Simulation summary

the relaxation of a second structure type (r²SCAN) run on LiZrGe in P4/nmm finished: DFT bandgap difference (half-Heusler minus original structure) = 0.00 eV, volume difference of the half-Heusler phase relative to the original structure = 13.9 %
the relaxation of a second structure type (r²SCAN+rVV10) run on RbGaSn in P6_3/mmc finished: DFT bandgap difference (half-Heusler minus original structure) = -0.18 eV, volume difference of the half-Heusler phase relative to the original structure = -9.0 %
the relaxation of a second structure type (r²SCAN+rVV10) run on RbHgBi in P6_3/mmc finished: DFT bandgap difference (half-Heusler minus original structure) = 0.00 eV, volume difference of the half-Heusler phase relative to the original structure = -6.8 %
the relaxation of a second structure type (r²SCAN) run on LiZrSn in P4/nmm finished: DFT bandgap difference (half-Heusler minus original structure) = 0.00 eV, volume difference of the half-Heusler phase relative to the original structure = 17.5 %
the relaxation of a second structure type (r²SCAN+rVV10) run on RbAuTe in P6_3/mmc finished: DFT bandgap difference (half-Heusler minus original structure) = 0.00 eV, volume difference of the half-Heusler phase relative to the original structure = -3.7 %
the relaxation of a second structure type (r²SCAN) run on RhPdAs in P4/nmm finished: DFT bandgap difference (half-Heusler minus original structure) = 0.00 eV, volume difference of the half-Heusler phase relative to the original structure = 3.1 %
the relaxation of a second structure type (r²SCAN) run on LiScSb in P4/nmm finished: DFT bandgap difference (half-Heusler minus original structure) = 0.00 eV, volume difference of the half-Heusler phase relative to the original structure = 16.6 %
the relaxation of a second structure type (r²SCAN+rVV10) run on KCdAs in P4/nmm finished: DFT bandgap difference (half-Heusler minus original structure) = -0.65 eV, volume difference of the half-Heusler phase relative to the original structure = 2.8 %